Computed values

## Li<sub>2</sub>MnGeCl<sub>6</sub> (R3)
r2SCAN+U results
heat of formation: -1.54 eV atom⁻¹